Calculated properties

Q: What does r²SCAN+rVV10 give for intermetallic Y5Al3 [#193] (remark: the magnetic order is undecided)?
A: The net magnetic moment μ is 0.05 μB per atom.